According to PBEsol on HSE06 geometries, a lead-for-gallium substitution (PbGa) in alpha-GaN (charge 0, spin 1/2, about C3v symmetry, nucleus: Ga with 4 N at 1.92 to 1.96 Å, 3.96 Å from the atom with the most spin, mean of 6 alike) (remark: the isotropic part lacks core polarization) has an isotropic ⁶⁹Ga hyperfine coupling a of -10.7 MHz and an axial ⁶⁹Ga hyperfine coupling b (A∥ = a + 2b) of 0.43 MHz.